Calculated properties

Q: What does PBEsol on HSE06 geometries give for a B interstitial (B_{i}) in 4H-SiC in P6_3mc (4H polytype, charge +2, spin 1/2, about C3v symmetry, nucleus: C with 4 Si at 1.88 to 1.90 Å, 4.22 Å from the atom with the most spin, mean of 3 alike)?
A: The A_iso(¹³C) is 26.1 MHz, the ¹³C anisotropic hyperfine parameter b (A∥ = a + 2b) is 2.48 MHz and the local spin population from Voronoi analysis is 0.026 electrons.